Computed values

| formula | space group | system | method | remark | result |
|---|---|---|---|---|---|
| the reaction CH2C* → CH2* + C* on Ru(10-15) | - | - | optB88-vdW//rev-vdW-DF2 | the same calculation in rev-vdW-DF2 missed its lab check | Ea from the adsorbed reactant 1.30 eV |
| clean C54-TiSi2(001) | - | surface Si atom (bonded to 2 Si and 2 Ti, and to N of the adsorbate; 1.1 Å above the adsorbate-free surface's top heavy atom) beside reacted Sn(NMe2)4 (split into C2H6NSn (on Si and Ti), 2 × C2H6N (on Ti) and C2H6N (on Si)), coverage 0.64 per nm² | PBEsol ΔSCF on r²SCAN+rVV10 geometries | its lab check passed, but had no case like this; the thin slab distorts; the surface is metastable, as it has a lower form; other products may be lower | Si 2p3/2 XPS peak position on a Fermi-referenced binding-energy scale calibrated with one measured line 99.50 eV; silicon 2p3/2 core-electron binding energy shift (ΔCEBE) from the same level in the substrate 0.35 eV |
| clean Mo(100) surface after uptake of 10.1 S atoms/nm² | - | reaction 1/2 S2(g) → S(surface), 0.79 nm² cell | r²SCAN+rVV10 | this method missed its lab check; r2SCAN+rVV10's magnetism here may be an artefact | mean differential reaction energy over the range from zero to this coverage -3.74 eV; mean energy change of the reaction on going from 7.6 nm⁻² to this coverage -3.23 eV |
| an adlayer of tmeda on Ni/Si-terminated NiSi(111) | - | 1.16 nm² cell, tmeda: tetramethylethylenediamine | rev-vdW-DF2 | - | work function for an areal density of 0.9 adsorbates per nm² 3.00 eV; mean Bader charge per adsorbate at 0.9 per nm² -0.02 e; work function for an areal density of 1.7 adsorbates per nm² 2.88 eV; mean Bader charge per adsorbate at 1.7 per nm² -0.06 e; work function for an areal density of 2.6 adsorbates per nm² 2.14 eV; mean Bader charge per adsorbate at 2.6 per nm² -0.06 e |
| Sc-doped antipolar orthorhombic Pbca ZrO2 with 6.25% Sc on the cation sites and 1.56% charge-compensating O vacancies on the O sites | - | clamped to the polar phase's (001) plane at -3% biaxial strain, in its own lowest orientation, one quasi-random Zr30Sc2O63 cell | DFT-r2SCAN | not checked against measurements | energy above the polar Pca2_1 film -76.9 meV per formula unit |
| amorphous InGaZnO4 (cooled at 3 K/ps) | - | O atom (bonded to 1 In and 2 Ga; 3.23 Å from the defect) at interstitial H (charge +1; as a hydroxyl; nearest metals Ga at 2.5 Å, Zn at 2.7 Å, Zn at 2.7 Å, In at 2.8 Å and Zn at 2.8 Å) | DFT-r2SCAN | not checked against measurements; a learned potential made the glass; without the cell's charged background, about 0.2 eV higher per unit of positive charge; with the core hole its sign may differ | initial-state chemical shift of the O 1s binding energy from its mean in the defect-free film -0.18 eV; initial-state chemical shift of the O 1s XPS binding energy from the same atom's defect-free value 0.17 eV |
| single gas-phase pair of neutral Al and Sb atoms | - | lowest electronic state found, relative to the separate atoms | scalar-relativistic LDA | not checked against measurements | pair potential V(r) at r = 0.6 Å 728.6 eV; pair potential V(r) at r = 0.7 Å 450.0 eV; pair potential V(r) at r = 0.8 Å 275.5 eV; pair potential V(r) at r = 0.9 Å 169.3 eV; pair potential V(r) at r = 1 Å 106.6 eV; pair potential V(r) at r = 1.1 Å 68.91 eV |
| ZrAl | Cmcm | 0.2 at.% excess Zr | RPBE + transition-state theory with r²SCAN vibrations | the same calculation in r2SCAN missed its lab check on diffusion in compounds; a lower path may exist | Arrhenius activation energy of the b-axis net-transport diffusion coefficient (not the tracer one) of Al at 300 °C 3.17 eV; base-10 logarithm of the net-transport diffusion coefficient of aluminum along [010], as distinct from its tracer value, in cm²/s at 100 °C -46.3; base-10 logarithm of the net-transport diffusion coefficient of aluminum along [010], as distinct from its tracer value, in cm²/s at 300 °C -31.4; base-10 logarithm of the net-transport diffusion coefficient of aluminum along [010], as distinct from its tracer value, in cm²/s at 400 °C -27.2 |